Simulation summary

Al2Te5 (I4/m) | r²SCAN+rVV10 | mean force-constant self-term for Al: 128 N/m | mean force-constant self-term for Te: 95 N/m
C49 hafnium disilicide | r2SCAN | mean force-constant self-term for Hf: 227 N/m | mean force-constant self-term for Si: 159 N/m
Ba1 Cd1 F1 Sb1 (P4/nmm, #129) | r²SCAN+rVV10 | mean force-constant self-term for Ba: 79 N/m | mean force-constant self-term for Cd: 63 N/m | mean force-constant self-term for Sb: 91 N/m | mean force-constant self-term for F: 51 N/m
GaVO4 (Cmcm) | r2SCAN | mean force-constant self-term for Ga: 239 N/m | mean force-constant self-term for V: 794 N/m | mean force-constant self-term for O: 265 N/m
Al1 Cr1 O3 (R-3, #148) | r²SCAN+U | mean force-constant self-term for Al: 314 N/m | mean force-constant self-term for Cr: 386 N/m | mean force-constant self-term for O: 278 N/m
magnesium diselenite (Pbcn, #60) | r2SCAN | mean force-constant self-term for Mg: 142 N/m | mean force-constant self-term for Se: 525 N/m | mean force-constant self-term for O: 234 N/m
SrNiC2 (Amm2) | r2SCAN | mean force-constant self-term for Sr: 105 N/m | mean force-constant self-term for Ni: 184 N/m | mean force-constant self-term for C: 380 N/m
Ba4MnSn3O12 (Im-3m) | r²SCAN+U | mean force-constant self-term for Ba: 125 N/m | mean force-constant self-term for Mn: 301 N/m | mean force-constant self-term for Sn: 404 N/m | mean force-constant self-term for O: 161 N/m